{"formula": "gaseous SiF(OMe)3⁺", "case": "doublet, cation of: fluorotrimethoxysilane", "xc": "ωB97X-D3(BJ)", "lowest Hirshfeld spin population on one methoxo ligand": 0.02, "highest Hirshfeld spin population on one methoxo ligand": 0.84}
{"formula": "β-Si3N4 (10-10) surface with NH2 and NH densities of 4.5 and 4.5 nm⁻², respectively", "case": "reaction N-H* + HfCl4 → N-HfCl3* + HCl (first ligand exchange), periodic surface cell, 1.32 nm²", "xc": "r2SCAN+rVV10", "zero-point correction to the activation barrier (from the adsorbed state) [eV]": -0.02, "zero-point correction to the transition-state energy (relative to the separated reactants) [eV]": 0.01, "zero-point correction to the adsorption energy before reaction [eV]": 0.03, "zero-point correction to the reaction energy (from the separated reactants to the separated products) [eV]": -0.16}
{"formula": "Al(CH3)3Cl* + RuCl(CO)3* → Ru(CH3)Cl(CO)3* + Al(CH3)2Cl* on Ru(0001)", "xc": "harmonic transition-state theory on rev-vdW-DF2", "remark": "this method missed its lab check on barriers; a bond is so stretched that an adsorbate may be little more than its pieces; close to its periodic image, so may depend on the cell's size; the barrier may be far too high, as the path may not begin at the reactant's lowest pose; the path may not begin at the reactant's pose; only an estimate, as no saddle converged", "log10 of the forward rate constant in s⁻¹ (200 °C, per site at unit coverages)": -11.8, "log10 of the forward rate constant in s⁻¹ (300 °C, per site at unit coverages)": -7.2, "log10 of the forward rate constant in s⁻¹ (400 °C, per site at unit coverages)": -3.9}
{"formula": "perovskite BaTiO3 with 1 Al for Ti and 1 Ta for Ti in 8 formula units", "case": "lowest arrangement found, stress-free, space group Cm, pseudocubic axes a ≤ b ≤ c, single domain at 0 K and fixed strain", "xc": "GGA-PBEsol", "remark": "the same calculation in r2SCAN+rVV10 missed its lab check; the cell is polar, so this may be a frozen ferroelectric's response", "lowest principal static permittivity": 42.5, "middle principal static permittivity": 73.2, "highest principal static permittivity": 78.6}
{"formula": "single gas-phase pair of neutral Mg and Sb atoms", "case": "lowest electronic state found, classical scattering, repulsive part of the potential, vs. center-of-mass energy", "xc": "scalar-relativistic ωB97M-V", "remark": "not checked against measurements; the basis may hold a barely bound electron too tightly", "momentum-transfer cross section (at 3000 eV) [Å²]": 0.537}
{"formula": "bare WC(0001), ending in W", "case": "MoOCl4 adsorbed, simulation cell cross-section 0.88 nm²", "xc": "transition-state theory on rev-vdW-DF2//r2SCAN+rVV10", "remark": "not checked against measurements", "Arrhenius activation energy of molecular desorption (250 °C) [eV]": 3.54, "log10 of the rate constant of molecular desorption in s⁻¹ (150 °C)": -25.2, "log10 of the rate constant of molecular desorption in s⁻¹ (250 °C)": -17.1, "log10 of the rate constant of molecular desorption in s⁻¹ (350 °C)": -11.7, "log10 of the rate constant of molecular desorption in s⁻¹ (450 °C)": -7.7}
{"formula": "the gas-phase reaction TaO(OiPr)3 → TaO(OH)(OiPr)2 + propene", "xc": "ωB97M(2)//PBE0-D3(BJ)", "remark": "not checked against measurements", "reaction enthalpy at 298 K [kJ/mol]": 76.4}
{"formula": "interstitial H in the SiO2/Si(111) interface region", "case": "host a-SiO2, depth from interface 2: 5.3 Å, bonded neighbors: 1 O at q = +1, 1 Si at q = -1", "xc": "HSE", "remark": "one site in one model; this method missed its lab check", "transition level above valence band of Si (+1/-1) [eV]": 1.12, "transition level below conduction band of Si (+1/-1) [eV]": 0.01, "transition level above valence band of amorphous SiO2 (+1/-1) [eV]": 4.70, "transition level below conduction band of amorphous SiO2 (+1/-1) [eV]": 2.77}